When the gas-phase ligand exchange Cu(acac)2 + Si2H6 → CuH(acac) + CH3C(O)CHC(CH3)OSiH2SiH3 (acac: acetylacetonate) is calculated with ωB97M-V//ωB97X-D3(BJ), the Eckart-barrier tunneling enhancement factor at the highest saddle point at 100 °C is 1, the Eckart-barrier tunneling enhancement factor at the highest saddle point at 200 °C is 1, the Eckart-barrier tunneling enhancement factor at the highest saddle point at 300 °C is 1 and the Eckart-barrier tunneling enhancement factor at the highest saddle point at 400 °C is 1.
When the gas-phase protolysis SiH(N(CH3)2)(NH2)2 + NH3 → Si(N(CH3)2)(NH2)3 + H2 is calculated with ωB97M-V//ωB97X-D3(BJ), the Eckart-barrier tunneling enhancement factor at the highest saddle point at 100 °C is 3.7, the Eckart-barrier tunneling enhancement factor at the highest saddle point at 200 °C is 2.1, the Eckart-barrier tunneling enhancement factor at the highest saddle point at 300 °C is 1.6 and the Eckart-barrier tunneling enhancement factor at the highest saddle point at 400 °C is 1.4.
When the gas-phase oxidative addition Pt(CH3)2(cod) + SiH2Cl2 → Pt(SiH2Cl)(CH3)2(cod)Cl (cod: 1,5-cyclooctadiene) is calculated with ωB97M-V//ωB97X-D3(BJ), the Eckart-barrier tunneling enhancement factor at the highest saddle point at 100 °C is 1, the Eckart-barrier tunneling enhancement factor at the highest saddle point at 200 °C is 1, the Eckart-barrier tunneling enhancement factor at the highest saddle point at 300 °C is 1 and the Eckart-barrier tunneling enhancement factor at the highest saddle point at 400 °C is 1.
When the gas-phase oxidative addition Ru(cod)(CO)2 + SiH2Cl2 → RuH(SiHCl2)(cod)(CO)2 (cod: 1,5-cyclooctadiene) is calculated with ωB97M-V//ωB97X-D3(BJ), the Eckart-barrier tunneling enhancement factor at the highest saddle point at 100 °C is 1, the Eckart-barrier tunneling enhancement factor at the highest saddle point at 200 °C is 1, the Eckart-barrier tunneling enhancement factor at the highest saddle point at 300 °C is 1 and the Eckart-barrier tunneling enhancement factor at the highest saddle point at 400 °C is 1.